DFT results

GaSCl (space group Amm2), +1.5% biaxial strain in the (001) plane, other dimensions held; HSE12; calculated band-gap energy 4.1 eV
Ag2AlGaGeO6 (space group C2); DFT-HSE06; strong-absorption onset (α = 10 μm⁻¹) 5.306 eV; reflectivity at 589 nm 10.24 %; refractive index at 589 nm 1.941; k at 589 nm 0.000; refractive index at 193 nm 2.303; k at 193 nm 1.060
gahnite (zinc aluminate), +1% uniaxial strain parallel to [110]; rigid-ion Morse (force field); ΔE vs. the undeformed cell 0.688 meV atom⁻¹; uniaxial tensile stress (negative in compression) 2.343 GPa
rhombohedral ordered Ta0.5Nb0.5Si (space group R-3m); DFT-r2SCAN; volumetric mass density 8.099 g/cc; average nearest-neighbor distance 2.565 Å; lattice parameter a 3.632 Å; unit cell dimension c 17.77 Å; mean bond length between the Nb site and its 6 nearest neighbours 2.571 Å
FeB2 (space group P6/mmm); MACE-MPA-0 (machine-learned potential) (remark: without LO-TO splitting); highest phonon wavenumber at q = 0 (without LO–TO splitting) 913 cm-1
orthorhombic NiRu3Co2 (space group Amm2); SevenNet-l3i5 (machine-learned potential) (remark: without LO-TO splitting); highest phonon wavenumber at q = 0 (without LO–TO splitting) 283 cm-1
orthorhombic CdAlCl5 (space group Immm); DFT-HSE06; calculated E_g (direct) 3.034 eV
orthorhombic Co2Sn3Pb (space group Fmm2), lattice parameters set to Rh2Sn3Pb values; DFT-PBEsol; K_0 70 GPa
cubic IrIn4 (space group Im-3m), lattice parameters set to FeIn4 values; DFT-HSE06; K_0 121 GPa
BaCa5Ir2O12 (space group P1); DFT-HSE06; calculated band-gap energy 1.9 eV
trigonal AgScSe2 (space group P3m1); SCAN; electron effective mass 0.91 m0
Cu4CdAl (space group C2/m), on the lattice of Cu4ZnAl; DFT-HSE06; calculated band-gap energy 0.0 eV
Lu2NBi (space group P4/nmm), at 4 GPa; DFT-r2SCAN; relative change in volume ΔV/V_0 -4.441 %
rhombohedral Nb6C3N (space group R3); DFT-PBEsol; atomic volume 13 A^3/atom
MnCoSe2 (space group P-4m2); rVV10 (remark: doubtful); magnetic moment per atom 0.4 μ_B/atom
cubic VFe3 (space group Pm-3n); DFT-PBEsol (remark: doubtful); elastic modulus C44 58.78 GPa; maximum site-projected spin moment 2.009 μ_B; VRH Poisson's ratio 0.307; longitudinal sound velocity v_l (polycrystalline) 6.424 km/s; polycrystalline shear wave velocity 3.387 km/s; Θ_D (elastic) 501.1 K